Within r²SCAN on a learned potential's geometries, an excess fluorine atom in a-Ti₃₇Al₂₇C₃₆ (ensemble average over cells) (remark: a learned potential made the glass; too high, as those sites weren't relaxed in DFT) is found to have a median energy of its other sites above the most stable of 1.56 eV. Within r²SCAN+rVV10, the reaction [C4H11O3Si]* + Mo(CO)6 → [C4H11O3Si]Mo(CO)5* + CO at a full inhibitor layer of butyltrihydroxysilane (bound by Si(nBu)(OH)3 + NH2* → SiC4H11O3* + NH3; 3.4 per nm²), less one molecule per cell, on a-Si₃N₄ slab terminated by NH₂ (4.3 nm⁻²) and NH (4.3 nm⁻²) (A = 1.16 nm² per cell) (remark: an unconfirmed saddle; one patch of a glass that a learned potential made; the reference layer relaxed to a lower form; the slab has a lower form) is found to have a length of the reacting Mo–O bond in the transition-state structure of 2.73 angstrom and a length of the reacting Mo–C bond in the transition-state structure of 2.71 angstrom. CHCHC(C)O(ads) → CCHC(C)O(ads) + H(ads) on the Mo(321) surface was studied in rev-vdW-DF2 (remark: this method missed its lab check), where its forward activation barrier from the adsorbed reactant equals 0.52 eV. A C atom (bonded to 3 H and C; one of 3 alike) of gaseous tert-butylhydrazine (tBuNHNH2) (isolated, in vacuum) was studied in RPBE ΔSCF on r²SCAN+rVV10 geometries, where its vacuum-referenced C 1s core-level binding energy calibrated against one experimental peak equals 290.18 eV and its ΔEB(C 1s) relative to C bound to 4 H in CH₄(g) equals -0.66 eV. the dissociation of adsorbed Si₂H₆ to adsorbed SiH₃SiH₂ and H on Ir(111) with 3.1 preadsorbed acetylacetonate ligands per nm² (1.61 nm² cell, acac: acetylacetonate) was studied in harmonic transition-state theory on RPBE//rev-vdW-DF2 (remark: the layer has a lower arrangement that the search missed; the barrier may be too high, as the path starts above the reactants' lowest state; the layer rearranges into a higher form than its reference, and a lower one may exist; the search may have missed a lower arrangement of the layer; the saddle is mainly another motion than the bond's breaking), where its log10 of the reactive sticking probability at 300 °C, assuming no blocking by the layer equals -19.6. loss of one H atom from adsorbed CH₃N(CH₂)CHCH(CH₃)O to the surface, forming CH₃CH(O)CHN(CH₂)CH₂* and H*, on Si-terminated NiSi₂(111) was studied in harmonic transition-state theory on rev-vdW-DF2 (remark: this method missed its lab check on barriers; the barrier may be too low, as DFT didn't follow the whole path), where its log₁₀ of the forward rate constant kf (s⁻¹) at 200 °C equals 4.3, its log₁₀ of the forward rate constant kf (s⁻¹) at 300 °C equals 5.7, its log₁₀ of the forward rate constant kf (s⁻¹) at 400 °C equals 6.7 and its log10 of the reverse rate coefficient in s⁻¹ per surface site at 300 °C, for unit coverages of the reacting species equals 5.7. An F atom (in F5W; bonded to W; accepting 2 H bonds from N; one of 4 alike) of the adsorbed product of the step N-H* + WF6 → N-WF5* + HF on AlN(10-10), with one NH2 on each top Al and one H on each top N (coverage 1.08 per nm²) was studied in PBEsol ΔSCF on r²SCAN+rVV10 geometries (remark: its lab check passed, but had no case like this; the product may have lower forms), where its binding energy Eb of the fluorine 1s level with respect to the vacuum level of the surface without adsorbates (calibrated to one measured line) equals 688.68 eV. Within HSE06 on r²SCAN geometries, an H atom (neighbours Zn at 1.64 Å (which has 4 O), Zn at 1.77 Å (3 O); nearest O at 2.57 and 2.67 Å) at an O vacancy holding one H (charge -1; as H on metal; the missing O was bonded to 1 In, 1 Ga and 2 Zn; nearest metals Zn at 1.9 Å, Zn at 2.1 Å, In at 2.7 Å, Ga at 2.7 Å and Zn at 3.1 Å) in InGaZnO₄ with an amorphous structure (remark: such values missed their lab check, which had only other elements; a learned potential made the glass; metals trap two of the electrons, and in HSE06 such forms are almost never as stable as charge +1) is found to have a ²H C_Q of 0.063 MHz and an electric field gradient asymmetry parameter of 0.23. gaseous RuI(CO)3 (name: tricarbonyliodoruthenium) was studied in binary-encounter-Bethe (BEB) theory on Hartree-Fock orbitals with an ωB97M-V threshold (remark: not checked against measurements; Hartree-Fock's electronic state may differ from DFT's), where its ⟨σ_ion v⟩ for Maxwellian electrons at kT_e = 2 eV equals 1e-15 m³/s, its ⟨σ_ion v⟩ for Maxwellian electrons at kT_e = 3 eV equals 6.2e-15 m³/s, its ⟨σ_ion v⟩ for Maxwellian electrons at kT_e = 5 eV equals 3.1e-14 m³/s and its ⟨σ_ion v⟩ for Maxwellian electrons at kT_e = 10 eV equals 1.4e-13 m³/s. Within PBEsol on rescaled r²SCAN geometries, H trapped at a vacancy of Si in Pd2Si (P-62m) (the lowest of the inequivalent Si sites) (remark: not checked against measurements) is found to have a log₁₀ cv for 50% H trapping at 100 °C (cv in vacancies per host atom) of -10.6, a log₁₀ cv for 50% H trapping at 400 °C (cv in vacancies per host atom) of -6.0 and a log₁₀ cv for 50% H trapping at 800 °C (cv in vacancies per host atom) of -3.9. Within optB88-vdW//rev-vdW-DF2, the conversion of surface-bound Al(CH₃)₃ and RuCl₂(CO)₃ into surface-bound Al(CH₃)₃Cl and RuCl(CO)₃ on Ru(0001) (remark: the same calculation in rev-vdW-DF2 missed its lab check; only an estimate, as no saddle converged; further bonds break past the saddle) is found to have a reaction barrier referenced to the separately adsorbed reactants of 0.48 eV. Within rev-vdW-DF2, O transfer from adsorbed MoOI₄ to the Mo/Si-terminated tetragonal MoSi₂(110) surface to give MoI₄* and O* is found to have a Mo-O bond length in the transition state (breaking bond) of 3.44 angstrom, a magnitude of the TS imaginary frequency with the slab atoms held fixed of 20 1/cm, a net QTAIM charge on the adsorbate in the transition state of -2.15 e and a ZPE difference between transition state and initial state of -0.02 eV. Within r²SCAN-D4//ωB97X-D3(BJ), the gas-phase ion-pair formation e⁻ + TaCl4(StBu) → TaCl4⁻ + StBu⁺ (rearranged) + e⁻ (remark: not checked against measurements; a ground state's spin is unsure) is found to have a thermochemical threshold Eth(0 K) of 7.33 eV. Within PBEsol on rescaled r²SCAN geometries, B bound to the Ti vacancy in hexagonal Ti₂AlC (P6₃/mmc, #194) (B adjacent to 3 C, counting the cost of creating the vacancy, α-rhombohedral boron as B source, pure Ti as sink for the removed atom) (remark: not checked against measurements) is found to have a solution energy without ZPE correction of 3.84 eV. the dissociative attachment process e + GaF₂Cl → Cl⁻ + GaF₂ in the gas phase was studied in CCSD(T)//ωB97X-D3(BJ) (remark: not checked against measurements), where its thermochemical threshold Eth(0 K) equals 0.65 eV. An O atom (bonded to 2 In and 2 Zn; 3.88 Å from the defect) at interstitial H (charge +1; as a hydroxyl; nearest metals Ga at 2.4 Å, Zn at 2.4 Å, Zn at 2.6 Å, Ga at 3.2 Å and Zn at 3.4 Å) in amorphous In-Ga-Zn-O (In:Ga:Zn = 1:3:6) was studied in HSE06 on r²SCAN geometries (remark: such values missed their lab check; a learned potential made the glass), where its oxygen-17 quadrupolar coupling C_Q equals -2.59 MHz.